{"formula": "HfSiO4 with an amorphous structure", "case": "reaction Hf-O + HCl → Hf-Cl + H-O of one molecule with one Hf-O bond, at one 1.99 Å bond picked for a low transition state, with the attacked Hf bonded to 5 O, and the leaving O to 1 Si and 1 Hf at an angle of 109° to the bond, with the molecule beside it, before it reacts", "xc": "r2SCAN+rVV10", "remark": "a learned potential made the glass", "attacked-Hf Bader charge [e]": 2.60, "Bader effective charge of the departing O atom [e]": -1.46, "partial charge (Bader) on the molecule's Cl [e]": -0.41, "transferred-H Bader charge [e]": 0.39}
{"formula": "HfAl2O5 with an amorphous structure", "case": "reaction Hf-O + HF → Hf-F + H-O of one molecule with one Hf-O bond, at one 2.12 Å bond picked for a low transition state, with the attacked Hf bonded to 6 O, and the leaving O to 2 Al and 1 Hf at angles of 100° and 106° to the bond, in the product", "xc": "r2SCAN+rVV10", "remark": "a learned potential made the glass; the molecule falls apart with no barrier; the attacked bond doesn't fully break", "attacked-Hf Bader charge [e]": 2.65, "Bader effective charge of the departing O atom [e]": -1.50, "partial charge (Bader) on the molecule's F [e]": -0.78, "transferred-H Bader charge [e]": 0.66}
{"formula": "Hf2Si2O5N2 with an amorphous structure", "case": "reaction Hf-O + H2O → Hf-OH + H-O of one molecule with one Hf-O bond, at one 1.96 Å bond picked for a low product, with the attacked Hf bonded to 6 O, and the leaving O to 2 Hf at an angle of 147° to the bond, with the molecule beside it, before it reacts", "xc": "r2SCAN+rVV10", "remark": "a learned potential made the glass; other bonds change too", "attacked-Hf Bader charge [e]": 2.65, "Bader effective charge of the departing O atom [e]": -1.22, "partial charge (Bader) on the molecule's O [e]": -1.34, "transferred-H Bader charge [e]": 0.66}
{"formula": "HfO2 with an amorphous structure", "case": "reaction Hf-O + H2 → Hf-H + H-O of one molecule with one Hf-O bond, reactant complex, one representative bond of original length 2.2 Å between the attacked Hf (bound to 8 O) and the leaving O (bound to 3 Hf, at 103° and 144° to the bond)", "xc": "r2SCAN+rVV10", "remark": "a learned potential made the glass", "attacked-Hf Bader charge [e]": 2.68, "Bader effective charge of the departing O atom [e]": -1.30, "net atomic charge of the molecule's attacking H from Bader analysis [e]": -0.08, "transferred-H Bader charge [e]": 0.07}